First-principles data

film of P-6m2 tungsten carbide (10-10) on P2$_1$/c SrBiO$_3$(010) by r²SCAN+rVV10 (remark: this method failed a lab check: work of separation) -> interfacial work of separation 2.16 J/m²